DFT results

At the DFT (PBEsol) level, the point defect As$_\text{N}$ (site 2 of 2) in MgNSc$_3$ (P1) (1 in 6) shows a substitution energy of 2.94 eV. At the SevenNet-0+D3(BJ) (machine-learned potential) level, the point defect Sr$_\text{Mg}$ in geikielite (magnesium metatitanate) (R$\bar{3}$) (1 in 14) shows a substitution energy of 0.52 eV. According to HSE06 hybrid DFT, the point defect Sb$_\text{Nb}$ in A15 triniobium germanide (1 in 24) (remark: doubtful: it includes the strain energy of another functional's geometry) has a substitution energy of -0.07 eV. At the rev-vdW-DF2 level, S substituting for As in BaCu4As2 (R-3m) (1 in 8) (remark: doubtful: it includes the strain energy of another functional's geometry) shows a substitution energy of -0.56 eV.